First-principles data

| formula | symmetry | case | theory | formation enthalpy [eV] |
|---|---|---|---|---|
| orthorhombic In7NP3As3 | Imm2, #44 | neutral phosphorus interstitial, 28-atom cell, μi = μi(pure element) | PET-OMat-S (machine-learned potential) | 2.27 |